Simulation summary

With r²SCAN molecular dynamics, we obtain for the recoil ejection of H from the surface of Si(100)-(2×1), with one H on each dimer atom, then modified (added HF: 0.8 per nm²) (kick along the outward normal to the H atom, which has 1 H-Si bond to the surface and lies 0.01 Å below the highest atom, 1.18 nm² cell at 0 K) (remark: this method missed its lab check on differences between elements' cohesive energies) a threshold recoil energy of 3.61 eV and a ratio of the threshold recoil energy to the frozen-atom removal energy of 1.03. Calculations on the recoil ejection of Mo from the surface of bare Mo(211) surface (outward normal kick, Mo site with 12 Mo-Mo bonds to the surface, 1.05 Å down from the uppermost atom, 0.97 nm² surface cell at 0 K) with r²SCAN molecular dynamics (remark: this method missed its lab check on differences between elements' cohesive energies) yield a threshold recoil energy of 8.89 eV and a ratio of the threshold recoil energy to the frozen-atom removal energy of 1.07.